clean (100)-oriented TiN surface, surface Ti atom (bonded to 5 N, and to N of the adsorbate; 0.2 Å above the adsorbate-free surface's top heavy atom) beside the adsorbed product of the step Zr(NEtMe)4 → Zr(NEtMe)3* + NEtMe*, coverage = 0.86/nm2 by PBEsol ΔSCF on r2SCAN+rVV10 geometries (remark: its lab check passed, but had no case like this; the product may have lower forms) → core-level Ti 2p3/2 binding-energy shift (relative to the substrate's own line) 0.41 eV
pristine C54 TiSi2(001), surface Ti atom (bonded to H and 8 Si, and to C and Zn of the adsorbate; 0.1 Å above the adsorbate-free surface's top heavy atom; one of 2 alike) beside intact adsorbed ZnMe2, coverage = 0.64/nm2 by RPBE ΔSCF on r2SCAN+rVV10 geometries (remark: its lab check passed, but had no case like this; the thin slab distorts; the surface is metastable, as it has a lower form) → core-level Ti 2p3/2 binding-energy shift (relative to the substrate's own line) 0.67 eV